DFT results

Compound & Symmetry & System & Method & Remark & Result \\
\hline
Al2Sc & Fd-3m & free-standing 1.19 nm diameter [110] nanowire, 33 atoms per repeat, as Al22Sc11 & r2SCAN meta-GGA & this method missed its lab check on elements' work functions; magnetic here, unlike the bulk, perhaps spuriously & work function Φ 3.91 eV \\
amorphous In-Ga-Zn oxide (In:Ga:Zn = 1:2:1) & - & O atom (bonded to 1 In, 1 Ga and 2 Zn; 3.30 Å from the defect) at an O vacancy (charge 0; the missing O was bonded to 1 In, 1 Ga and 1 Zn; nearest metals Ga at 1.7 Å, Zn at 1.7 Å, In at 2.9 Å, Ga at 3.1 Å and Ga at 3.2 Å) & HSE06 on r2SCAN geometries & such values missed their lab check; a learned potential made the glass; includes a lasting rearrangement of the glass & ¹⁷O quadrupolar coupling constant C_Q 2.56 MHz \\
amorphous 2:3:1 indium-gallium-zinc oxide & - & In atom (bonded to 6 O at 2.08 to 2.40 Å), quenched structure 7, no defects & r2SCAN with semicore states & such values missed their lab check, which had only other elements; a learned potential made the glass & ¹¹⁵In NMR quadrupolar coupling parameter C_Q 205 MHz \\
2H-molybdenum diselenide & P63/mmc & Pt_Mo center & r2SCAN+rVV10 & this charge state isn't settled & QTAIM charge of the Pt atom with the defect in the 0 charge state -0.08 e \\
6-layer stack of BN in Ab Ca Ab Bc Ab Bc stacking & - & site order: bottom to top, uppercase = anion & DFT-LDA & not checked against measurements & Δz between the facing atomic planes of layers 1 and 2 (bottom layer = 1) 3.224 Å; Δz between the facing atomic planes of layers 2 and 3 (bottom layer = 1) 3.229 Å; Δz between the facing atomic planes of layers 3 and 4 (bottom layer = 1) 3.232 Å; Δz between the facing atomic planes of layers 4 and 5 (bottom layer = 1) 3.228 Å; Δz between the facing atomic planes of layers 5 and 6 (bottom layer = 1) 3.224 Å \\
supported Ni5 cluster on the bare (10-10) facet of ZnO in the wurtzite (B4) structure & - & most favorable adsorption geometry found, cluster unreacted with the surface & r2SCAN+rVV10 & this method missed its lab check & per-atom energy with the bulk metal as zero 1.44 eV; binding energy per atom relative to free atoms (positive = bound) 3.41 eV \\
amorphous In-Ga oxide (In:Ga = 1:1) & - & O atom (neighbours Ga at 1.84 Å (which has 4 O), In at 2.05 Å (3 O), In at 2.19 Å (5 O); 1.9 Å from the defect) at an O vacancy with one H 3.4 Å away (charge 0; as H on metal; the missing O was bonded to 3 In and 1 Ga; the metals nearest to the vacant site are In at 1.6 Å, Ga at 2.2 Å, In at 2.3 Å, In at 3.3 Å and Ga at 3.6 Å) & HSE06 on r2SCAN geometries & a learned potential made the glass; this form is never the stable one in HSE06 & l = 0 component of the spin population in the atom's PAW augmentation sphere 0.005 electrons; p component of the local spin magnetization in the PAW sphere 0.073 electrons \\
(101) surface of α-cristobalite SiO2 with 4.9 Q³ silanols/nm² & - & band of the O-H stretch of OH bonded to Hf and Si (one mode per cell) at the reacting site after the step O-H* + Hf(OiPr)4 → O-Hf(OiPr)3* + iPrOH, cell area 1.6 nm² & DFT (PBEsol) & another conformer than in r2SCAN+rVV10; the product may have lower forms & d_avg of the bonds involved in the stretching mode 0.986 Å \\
non-polar orthorhombic HfO2 (space group Pbcn) co-doped with 6.25 cat.% Mg and 6.25 cat.% Mo & - & no applied stress, one SQS realization with cell contents Hf28Mg2Mo2O64 & r2SCAN+rVV10 & not checked against measurements & ΔE relative to the polar Pca2_1 phase 39.2 meV per formula unit \\
unfunctionalized GaN(10-10) & - & ordered monolayer of the thiol C6HF5S (R-SH → RS* + H*, R = pentafluorophenyl, H* on a surface anion), packing density 4.06 molecules/nm², 2 per supercell & BEEF-vdW on rev-vdW-DF2 geometries & not checked against measurements & SAM formation energy per molecule vs the unfunctionalized surface and gas-phase precursor (negative if exothermic) -2.63 eV \\
amorphous In-Zn oxide (In:Zn = 1:5) & - & O atom (bonded to 1 In and 3 Zn; 2.85 Å from the defect) at interstitial H (charge -1; as H on metal; nearest metals Zn at 1.6 Å, Zn at 1.7 Å, Zn at 2.9 Å, Zn at 3.2 Å and Zn at 3.2 Å) & r2SCAN meta-GGA & such values missed their lab check; a learned potential made the glass; usually not the lowest form at this charge; includes a lasting rearrangement of the glass & ¹⁷O quadrupolar coupling constant C_Q -2.14 MHz; electric field gradient asymmetry parameter 0.85 \\
the gas-phase dissociative ionization e⁻ + Y(NH2)(OiPr)2 → Y(OiPr)2 + NH2⁺ + 2 e⁻ & - & - & PBE0-D3(BJ)//ωB97X-D3(BJ) & not checked against measurements & 0 K thermochemical threshold energy 14.95 eV \\
amorphous 1:3:6 indium-gallium-zinc oxide & - & O atom (bonded to 1 Ga and 2 Zn; 3.31 Å from the defect) at interstitial H (charge -1; as a hydroxyl; nearest metals Zn at 2.4 Å, Ga at 2.4 Å, Zn at 2.5 Å, Zn at 2.6 Å and Ga at 2.6 Å) & r2SCAN meta-GGA & not checked against measurements; a learned potential made the glass; metals trap two of the electrons, and in HSE06 such forms are almost never as stable as charge +1; includes a lasting rearrangement of the glass; without the cell's charged background, about 0.2 eV higher per unit of positive charge; with the core hole its sign may differ & initial-state contribution to the O 1s binding energy shift from the average over O atoms in the defect-free film -0.02 eV; O 1s binding energy shift without final-state effects, relative to the same atom in the absence of the defect 0.23 eV \\
InAlP2 (P-4m2) with Si on 6.25% of the In sites (6.8×10²⁰ cm⁻³) & - & ordered alloy, periodic array of neutral dopants, at the undoped r2SCAN lattice, no spin-orbit coupling & HSE06 on r2SCAN geometries & this method missed its lab check & theoretical bandgap shift of the undoped host with the same number of added electrons and a uniform compensating background -0.042 eV \\
amorphous 1:3:2 indium-gallium-zinc oxide & - & Ga atom (bonded to 4 O; 3.08 Å from the defect) at an O vacancy holding two H (charge 0; as two H on metals; the missing O was bonded to 2 Ga and 2 Zn; nearest metals Zn at 1.9 Å, Ga at 2.0 Å, Ga at 2.1 Å, Zn at 2.4 Å and Zn at 3.4 Å) & r2SCAN meta-GGA & such values missed their lab check; a learned potential made the glass & ⁷¹Ga QCC (C_Q) 14.4 MHz; electric field gradient asymmetry parameter 0.30 \\
SrF2(111) & - & reaction Sr(NH2)2* → Sr vacancy + Sr(NH2)2(g) at a top Sr atom (originally bonded to 7 F), 1.29 nm² cell & ωB97M-V//r2SCAN+rVV10 & not checked against measurements & desorption energy of the etching product 6.23 eV \\
diffusion of the interstitial F along the Σ5 (310)[001] symmetric tilt grain boundary in θ-CuAl2 & - & - & RPBE & not checked against measurements & ΔEm ([001]) 0.23 eV; ΔEm ([1-30]) 1.30 eV; migration barrier along the easiest direction, referenced to bulk -0.04 eV; migration barrier in the easiest direction minus the bulk's, plus the segregation energy -0.10 eV \\
TS for gas-phase protolytic ligand exchange between AlCl3 and CH3C(O)OH forming Al(CH3C(O)O)Cl2 with release of HCl & - & reaction path with 2S+1 = 1 & ωB97X-D3(BJ) & - & magnitude of the imaginary vibrational frequency 162 cm⁻¹; Hirshfeld fragment charge (first reactant) 0.05 e \\
AuAl2 & Fm-3m & dissolved Ga, rich limits set by the pure elements or spontaneous vacancies, ignoring other compounds & RPBE on r2SCAN geometries & the same calculation in r2SCAN missed its lab check & equilibrium Ea for Al-vacancy-assisted diffusion from the ground-state site, Au-rich 1.64 eV; equilibrium activation energy Q for diffusion via Al vacancies in the Al-rich limit, measured from its lowest-energy site 2.42 eV \\
bare InP(110) & - & O atom (bonded to O, and to P of the surface) of intact adsorbed O2, coverage 0.68 per nm² & r2SCAN+rVV10 & a bond of the surface opens & r(O-O) 1.55 Å; O–P bond length to the surface 1.68 Å; vertical distance above the highest heavy atom of the adsorbate-free surface 0.4 Å \\
a-Ga-Zn-O (cation ratio Ga:Zn = 1:2) & - & O atom (bonded to 1 Ga and 2 Zn; 3.45 Å from the defect) at an O vacancy with one H 2.1 Å away (charge +1; as H on metal; the missing O was bonded to 3 Ga; the metals nearest to the vacant site are Ga at 1.9 Å, Ga at 2.2 Å, Ga at 2.4 Å, Zn at 2.6 Å and Zn at 2.7 Å) & r2SCAN meta-GGA & such values missed their lab check; a learned potential made the glass & ¹⁷O quadrupolar coupling constant C_Q 5.07 MHz; electric field gradient asymmetry parameter 0.82 \\
monoclinic zirconium dioxide & P21/c & Hf_Zr–Y_Zr complex, charge +1, spin 1, about C1 symmetry, nucleus: O with 2 Zr at 2.01 to 2.14 Å and 1 Y at 2.17 Å, 2.83 Å from the atom with the most spin & r2SCAN on HSE06 geometries & in a test radical the isotropic part was over 25% off the all-electron value & isotropic ¹⁷O hyperfine constant A_iso -5.21 MHz; ¹⁷O anisotropic HFCC A_aniso (A∥ = A_iso + 2A_aniso) -4.14 MHz \\
the gas-phase abstraction Ir(EtCp)(CO)2 + NH2 → Ir(cyclo[C(CHCH3)CHCHCHCH])(CO)2 + NH3 & - & - & ωB97M-V//ωB97X-D3(BJ) & this method missed its lab check on activation energies & enthalpy of activation at 298 K (doublet pathway, from separated reactants) 19.7 kJ mol⁻¹ \\
cubic diamond (carbon) & - & O_C–v_C complex, charge +1, spin 1/2, about Cs symmetry, nucleus: C with 3 C at 1.49 to 1.51 Å, 2.66 Å from the atom with the most spin & r2SCAN on HSE06 geometries & may be spin-contaminated & site spin magnetisation (Voronoi-cell integration) -0.419 electrons \\